Simulation summary

formula, symmetry, theory, result
BaMgSn3, "I-4m2, No. 119", r²SCAN, principal component of the electric field gradient at the barium site 2.90 ×10²¹ V/m²; Ba-site field-gradient asymmetry parameter 0.00; magnitude of the Ba quadrupole coupling constant 16.5 MHz; highest Ba NQR frequency 8.26 MHz; principal component of the electric field gradient at the magnesium site -0.49 ×10²¹ V/m²; Mg-site field-gradient asymmetry parameter 0.01
PaNpVO6, "P-31c, No. 163", r2SCAN+U, principal component of the electric field gradient at the vanadium site 7.73 ×10²¹ V/m²; V-site field-gradient asymmetry parameter 0.00; magnitude of the V quadrupole coupling constant 9.72 MHz; highest V NQR frequency 2.08 MHz; principal component of the electric field gradient at the oxygen site 3.02 ×10²¹ V/m²; O-site field-gradient asymmetry parameter 0.60
RbBa2Mn2F11, "I4/mmm, No. 139", r2SCAN+U, principal component of the electric field gradient at the rubidium site -3.68 ×10²¹ V/m²; Rb-site field-gradient asymmetry parameter 0.00; magnitude of the Rb quadrupole coupling constant 11.9 MHz; highest Rb NQR frequency 5.94 MHz; principal component of the electric field gradient at the barium site -2.33 ×10²¹ V/m²; Ba-site field-gradient asymmetry parameter 0.00
PdC10N2H10Cl6, "P-1, No. 2", r2SCAN+rVV10, principal component of the electric field gradient at the nitrogen site 2.02 ×10²¹ V/m²; N-site field-gradient asymmetry parameter 0.28; magnitude of the N quadrupole coupling constant 1.00 MHz; highest N NQR frequency 0.820 MHz
VCo5Al4, "P4/mmm, No. 123", r²SCAN, principal component of the electric field gradient at the vanadium site 2.22 ×10²¹ V/m²; V-site field-gradient asymmetry parameter 0.22; magnitude of the V quadrupole coupling constant 2.80 MHz; highest V NQR frequency 0.596 MHz
TlBa2BiS5, Cmc21, r2SCAN+rVV10, principal component of the electric field gradient at the thallium site 26.2 ×10²¹ V/m²; Tl-site field-gradient asymmetry parameter 0.66; principal component of the electric field gradient at the bismuth site -23.2 ×10²¹ V/m²; Bi-site field-gradient asymmetry parameter 0.09; magnitude of the Bi quadrupole coupling constant 237 MHz; highest Bi NQR frequency 39.5 MHz
Zr2GeSiSe2, "P-4m2, No. 115", r²SCAN, principal component of the electric field gradient at the zirconium site -0.45 ×10²¹ V/m²; Zr-site field-gradient asymmetry parameter 0.87; magnitude of the Zr quadrupole coupling constant 1.93 MHz; highest Zr NQR frequency 0.521 MHz; principal component of the electric field gradient at the germanium site -13.1 ×10²¹ V/m²; Ge-site field-gradient asymmetry parameter 0.00
Ba2ZnAl5, "Cmcm, No. 63", r²SCAN, principal component of the electric field gradient at the zinc site 5.78 ×10²¹ V/m²; Zn-site field-gradient asymmetry parameter 0.06; magnitude of the Zn quadrupole coupling constant 17.1 MHz; highest Zn NQR frequency 5.11 MHz